Calculated properties

monoclinic Sr(OH)₂·H₂O (space group No. 6) by r2SCAN+rVV10 => formation energy per atom -1.65 eV per atom; vs measured: Sr(OH)2(H2O) (Pmc21): formation enthalpy -302.3 kcal/mol (298 K)